GGA-PBEsol predicts that clinocervantite (SbO2) (remark: without LO-TO splitting) has a highest phonon wavenumber at q = 0 (without LO–TO splitting) of 756 cm⁻¹.